Computed values

1. Cd3Zn8 in C2/m, on the lattice of Au3Zn8: GGA-PBEsol computed band gap 0.0 eV
2. Al2In3P3Sb2 in Imm2, no. 44, +0.5% strain applied along the [100] axis: HSE computed band gap 1.1 eV
3. vanadium rhenium telluride (VRe3Te8) in R-3m, no. 166, at the lattice parameters of VMn3Te8: HSE computed band gap 0.0 eV
4. Sr2AlNbO6 in Fm-3m, +3.6% uniaxial strain along [111]: DD-RSH-CAM computed band gap 5.8 eV
5. Sn2SSe3 in C2/m, C2/m order with 46% unlike pairs: HSE06+D3(BJ) computed band gap 2.4 eV
6. cobalt palladium oxide (CoPdO3) in R3c, no. 161: r²SCAN computed band gap 0.0 eV
7. C10H4F2O2S in Pnma, no. 62, under 1.5 GPa pressure: HSE06+D3 computed band gap 4.3 eV
8. NbNO2F6 in C2/m: HSE06+D3(BJ) computed band gap 6.0 eV
9. Te2Se in P6_3mc, no. 186, P63mc symmetry prior to optimization: mTASK computed band gap 1.0 eV
10. carbon dioxide (CO2) in P4_2/mnm, no. 136, P42/mnm symmetry prior to optimization: GW (G₀W₀@HSE06) computed band gap 11.0 eV
11. yttrium(III) oxide (Y2O3) in R-3c, no. 167: GGA-PBEsol computed band gap 4.4 eV [experiment: Y2O3 (Ia-3): band gap = 5.6 eV (approximate value)]
12. In4MnPd5 intermetallic in P4/mmm, no. 123: r²SCAN (remark: not the ground state) computed band gap 0.0 eV
13. Fe5CoPd6 in Immm: r²SCAN computed band gap 0.0 eV
14. NbMo11 intermetallic in Immm, no. 71: rMS-RPBEl computed band gap 0.0 eV
15. MgHg3S2Se2 in R3m, on the lattice of MgCd3S2Se2: PBE0 computed band gap 1.1 eV
16. Gd4BiSbN4 in P4/mmm: HSE computed band gap 0.0 eV